According to SCAN, PtNa2C2(11-20) (No. 164) (4.5-Å-thick slab) (remark: doubtful: it includes the strain energy of another functional's geometry) has a surface energy of 0.48 J/m². At the DFT (LDA) level, the (010) face of sinoite (disilicon dinitride oxide) (5.5-Å-thick slab) shows a surface energy of 2.35 J/m². According to DFT (LDA), LiAu3(111) (No. 221) (6.9-Å-thick slab) (remark: doubtful) has a density of states N(E) averaged over approximately EF ± 0.2 eV of 0.410 states/eV per atom. At the DFT (LDA) level, O_i⁰ in ordered In0.75Ga0.25N (No. 186) (32 atoms per supercell, pure elements as reference) shows a formation energy E_f of 0.65 eV.